DFT results

[DFT (PBEsol)] lateral W transport along the coincidence interface of the (111) face of Ir with the Si-terminated (111) face of 3C-SiC, 4:3 surface unit cells, twist angle 30°, in-plane strain in SiC of 1.9% and 1.9% (remark: the same calculation in r2SCAN missed its lab check; an idealized interface): E_m(W_Ir–V_Ir) along [1̄01] = 3.27 eV, E_m(W_Ir–V_Ir) along [12̄1] = 3.27 eV